First-principles data

revPBE gives gamma-Ge3N4 (Fd-3m) a formation energy of 0.23 eV atom⁻¹. When Ge3N4 (phase not stated) is measured, the formation enthalpy is -61.9 kJ/mol (298 K).
PBEsol+D3 predicts that In8SeS7 (Cm) has a formation energy of -0.68 eV atom⁻¹.
PBEsol gives cubic PdS2 (remark: doubtful: it includes the strain energy of another functional's geometry) a formation energy of -0.29 eV atom⁻¹. In experiments on PdS2 (Pbca), the formation enthalpy is -18.7 kcal/mol (298 K).
PET-OMat-S (machine-learned potential) gives monoclinic As4P3I3 (Cm, no. 8) (remark: doubtful: it includes the strain energy of another functional's geometry) a formation energy of 0.24 eV atom⁻¹.
r2SCAN+D3(BJ) predicts that orthorhombic tridymite (SiO2) (C2221, no. 20) (remark: doubtful: it includes the strain energy of another functional's geometry) has a formation energy of -3.05 eV atom⁻¹. Experimentally, SiO2 (low quartz (α-quartz), P3121) has a formation enthalpy of -3.147 eV/atom (298 K).
BLYP predicts that wurtzite ZnTe (remark: doubtful: it includes the strain energy of another functional's geometry) has a formation energy of -0.43 eV atom⁻¹. Experimentally, ZnTe (F-43m) has a formation enthalpy of -117.57 kJ/mol.
PET-OMAD-S (machine-learned potential) gives 2H-SiC (P63mc, no. 186) a formation energy of -0.27 eV atom⁻¹. Measurements on SiC (β, F-43m) find a formation enthalpy of -65 kJ/mol (298.15 K).
PW91 predicts that orthorhombic In4PSbAs2 (Pmm2, no. 25) (remark: doubtful: it includes the strain energy of another functional's geometry) has a formation energy of -0.19 eV atom⁻¹.
MACE-MPA-0 (machine-learned potential) predicts that tetragonal Na12O4BrClI2 (I4/mmm, no. 139) has a formation energy of -1.45 eV atom⁻¹.
PBEsol predicts that beta-Ag2Te (P21/c, no. 14) has a formation energy of -0.04 eV atom⁻¹. When Ag2Te (P21/c) is measured, the formation enthalpy is -36 kJ/mol (298.15 K).
r2SCAN gives a two-dimensional structure of trigonal ScGe2SbSe5 (P3m1, no. 156) (1L) (remark: doubtful: it includes the strain energy of another functional's geometry) a formation energy of -0.65 eV atom⁻¹.
LDA predicts that monoclinic RuRh (C2, no. 5) (remark: doubtful: it includes the strain energy of another functional's geometry) has a formation energy of 0.01 eV atom⁻¹.
LDA predicts that hexagonal MnFeAs (P-62m, no. 189) (remark: doubtful: it includes the strain energy of another functional's geometry) has a formation energy of -0.09 eV atom⁻¹.
PBE gives trigonal K2NaNb3O9 (P3m1, no. 156) a formation energy of -2.55 eV atom⁻¹.
SCAN predicts that cubic Cu4ICl3 (P-43m, no. 215) (remark: doubtful: it includes the strain energy of another functional's geometry) has a formation energy of -0.44 eV atom⁻¹.
optB86b-vdW predicts that triclinic TiGeSi2N4O2 (P1, no. 1) has a formation energy of -1.48 eV atom⁻¹.